DFT results

Task: estimate the DFT-r2SCAN result for a (010)-oriented surface of orthorhombic Bi2CaO4 [Fdd2, orthorhombic] (thickness t = 8.9 Å).
Answer: electron affinity 2.42 eV

Task: estimate the HISS result for a (11-20)-oriented surface of hexagonal PdLaP [P63/mmc, hexagonal] (thickness t = 6.3 Å).
Answer: electron affinity 3.20 eV

Q: What does DFT-r2SCAN give for a (010)-oriented surface of triclinic ordered In0.25Ga0.75P0.25Sb0.75 [P1, triclinic] (thickness t = 4.3 Å)?
A: The electron affinity is 3.74 eV.

Task: estimate the LDA+SOC result for a freestanding sheet of rhombohedral uranyl fluoride [R-3m, rhombohedral] (2 ML).
Answer: electron affinity 7.06 eV

Task: estimate the DFT-PBEsol result for the (11-20) surface of SrVZnF6 [P312] (8.1 Å film).
Answer: electron affinity 2.97 eV

Task: estimate the DFT-HSE06 result for a (001)-oriented surface of β-platinum dioxide (thickness t = 6.3 Å) (remark: doubtful).
Answer: electron affinity 5.73 eV

Task: estimate the DFT-HSE06 result for the (100) surface of LaYBC2 [I4mm] (7.5 Å film).
Answer: electron affinity 3.65 eV

Q: What does DFT-PBEsol give for the (100) surface of CaO3 [Aea2] (11.3 Å film)?
A: The electron affinity is 2.39 eV.